First-principles data

Formula & Space group & Case & Method & Ionisation energy [eV] & measured \\
\hline
BiSeI & Pnma & (010) surface, 4.2 Å film & PBEsol & 5.95 & BiSeI (Pnma): ionisation energy = 6.3 eV (approximate, BiOI contamination on sample surface) \\